Calculated properties

Calculations on a neutral As-on-Al antisite in AlB2As3 (P3m1) (54-atom cell) with SCAN0 yield a calculated largest eigenvalue gap in the neighborhood of the Fermi level of 1.254 eV and a calculated highest occupied to lowest unoccupied eigenvalue gap of 1.254 eV. Calculations on Li<sub>2</sub>NbSe<sub>4</sub>V(11-20) (P-6m2) (6.8 Å thick film) with DFT (r2SCAN) (remark: doubtful: it includes the strain energy of another functional's geometry) yield an E<sub>surf</sub> of 1.04 J/m². Calculations on Pt substituting for Rh in InMg<sub>2</sub>NbRh<sub>4</sub> (P4/mmm) (1 out of 16) with hybrid DFT (HSE06) (remark: doubtful: it includes the strain energy of another functional's geometry) yield a substitutional energy of 0.17 eV. Calculations on Ga<sub>2</sub>Mg<sub>6</sub>N(1 1 1) (Fm-3m) (14.9 Å thick film) with DFT (r2SCAN) yield a WF of 3.95 eV. With optB88-vdW, we obtain for Nb<sub>4</sub>TlV (Amm2) a density of states within about 0.4 eV of the Fermi energy of 0.928 states/eV per atom. With DFT (PBEsol), we obtain for HfCo2Ga5 (I4/mmm) a mean atomic volume of 14.0 Å³/atom. Calculations on Co<sub>2</sub>NiS<sub>4</sub> (I4<sub>1</sub>/amd) with PBEsol+DMFT yield a largest paramagnetic-state d-shell local moment at long times of 0.120 Bohr magnetons and a max. d-shell μ<sub>inst</sub> of 1.347 Bohr magnetons. Calculations on CuPd<sub>3</sub>Pt<sub>2</sub>(1 1 0) (P4/mmm) (3.9 Å thick film) with DFT (PBEsol) yield a WF of 5.41 eV. Calculations on Se substituting for Br (23-fold site) in Br<sub>2</sub>H<sub>12</sub>Sr<sub>7</sub> (P-6) (1 out of 4) with vdW-DF3-opt1 (remark: doubtful: a missing or small moment may come from starting with too little spin, or none) yield a calculated largest eigenvalue gap in the neighborhood of the Fermi level of 3.621 eV. Calculations on Ti4Nb4Zn (I4/mmm) with r2SCAN+D3(BJ) yield a density of states within about 0.4 eV of the Fermi energy of 1.193 states/eV per atom. Calculations on SSb<sub>4</sub>Te<sub>2</sub> (R-3m) with r2SCANh (remark: doubtful) yield a calculated largest eigenvalue gap in the neighborhood of the Fermi level of 0.313 eV and a calculated highest occupied to lowest unoccupied eigenvalue gap of 0.313 eV. With DFT (r2SCAN), we obtain for Ti4Ru8Sn3Ge (Pm-3m) a ρ<sub>calc</sub> of 9.912 g/cm^3, an average nearest-neighbor distance of 2.665 Å, an a of 6.209 Å, an average nearest-neighbor distance around Ge (CN = 8) of 2.641 Å and an average nearest-neighbor distance around Sn (CN = 8) of 2.705 Å.